First-principles data

crystal	space group	system	method	remark	result
hexagonal ScZn₃ (0001) surface	P6₃/mmc, hexagonal	slab thickness = 8.8 Å	GGA-PBE	doubtful	N(E) within ~0.2 eV of EF 0.567 states/eV per atom
PbO-type FeTe	-	2D form, N = 2 layers	rev-vdW-DF2	-	N(E) within ~0.2 eV of EF 0.641 states/eV per atom; spin polarization P close to the Fermi level 7.22 %; largest on-site spin moment 1.969 μ_B
SrAlGe	-	(11-20) film, about 11 Å thick (on the ordered crystal's own axes), with Ga for the outermost Al	PBEsol+D3(BJ)	-	N(E) within ~0.2 eV of EF 0.460 states/eV per atom
hexagonal HfVN₂ (11-20) surface	P-6m2, hexagonal	slab thickness = 3.6 Å	GGA-PBEsol	-	N(E) within ~0.2 eV of EF 0.583 states/eV per atom; spin polarization P close to the Fermi level 30.85 %
MnNi2Ge2	Cmcm	(001) surface, 9.9 Å film	GGA-PBE	-	N(E) within ~0.2 eV of EF 0.597 states/eV per atom; spin polarization P close to the Fermi level -7.57 %; largest on-site spin moment 3.161 μ_B
rhombohedral Ti₂CN	R-3m, rhombohedral	-	GGA-PBEsol	-	N(E) within ~0.2 eV of EF 0.311 states/eV per atom; average vF 6.322 10⁵ m/s
hexagonal HfN (10-10) surface	P6₃/mmc, hexagonal	slab thickness = 8.1 Å	r²SCAN	-	N(E) within ~0.2 eV of EF 0.290 states/eV per atom
orthorhombic IrSi (001) surface	-	slab thickness = 9.4 Å	LDA	-	N(E) within ~0.2 eV of EF 0.495 states/eV per atom
cubic IrCoAl₂ (110) surface	Fm-3m, cubic	slab thickness = 16.5 Å	GGA-PBEsol	-	N(E) within ~0.2 eV of EF 0.368 states/eV per atom
MgTaN₂	-	film with its surfaces parallel to the (110) planes, roughly 9 Å in thickness, a {100} face of the cubic parent, outermost magnesium substituted with zinc	GGA-PBEsol	-	N(E) within ~0.2 eV of EF 0.177 states/eV per atom
β-SrSi₂ (110) surface	-	slab thickness = 4.7 Å	PBEsol+D3(BJ)	-	N(E) within ~0.2 eV of EF 0.371 states/eV per atom
TiPtSe3Te	Cm	-	PBE+D3(BJ)	-	N(E) within ~0.2 eV of EF 0.276 states/eV per atom